Simulation summary

## an O vacancy with added 2 H near the interface of orthorhombic Hf0.5Zr0.5O2(100) on amorphous SiO2, 1.8 Å into the orthorhombic Hf0.5Zr0.5O2 from interface 1
HSE06 hybrid DFT results
remark: one site in one model; the defect moves or rebonds away from this site; the passivant doesn't stay bonded at the defect; not checked against measurements
binding energy (positive if bound) relative to 2 separate atoms of interstitial H 6.2 Å into the orthorhombic Hf0.5Zr0.5O2 (Fermi level at the VBM of orthorhombic Hf0.5Zr0.5O2): 0.19 eV
binding energy (positive if bound) relative to 2 separate atoms of interstitial H 6.2 Å into the orthorhombic Hf0.5Zr0.5O2 (Fermi level at mid-gap of orthorhombic Hf0.5Zr0.5O2): 0.19 eV